Simulation summary

r2SCAN+rVV10 predicts that rutile-type GeO2(110) with a Ru(0001) overlayer has an equilibrium interface separation deq of 1.91 Å.
r2SCAN+rVV10 predicts that MgWO4(010) with a Fe(110) overlayer has an equilibrium interface separation deq of 2.05 Å.
r2SCAN+rVV10 gives YAlO3(001) with an Ir(001) overlayer an equilibrium interface separation deq of 1.71 Å.
r2SCAN+rVV10 predicts that MgF2(101) with a Cr(110) overlayer has an equilibrium interface separation deq of 1.92 Å.
r2SCAN+rVV10 predicts that ZrSiO4(101) with a Rh(111) overlayer has an equilibrium interface separation deq of 2.22 Å.
r2SCAN+rVV10 gives Ir(001) on ThO2(110) (fluorite structure) an equilibrium interface separation deq of 2.26 Å.
r2SCAN+rVV10 gives Co(0001) on HfSiO4(100) (zircon structure) an equilibrium interface separation deq of 1.84 Å.
r2SCAN+rVV10 predicts that ZrSiO4(100) with a Ni(001) overlayer has an equilibrium interface separation deq of 1.64 Å.